DFT results

Within PET-OMAD-S (machine-learned potential), tetragonal Ir2 La1 Zr2 [I4/mmm] is found to have an average volume per atom of 22.3 Å³/atom.
monoclinic Au5 Cu4 Ga2 [C2/m] was studied in r2SCAN, where its average volume per atom equals 15.0 Å³/atom.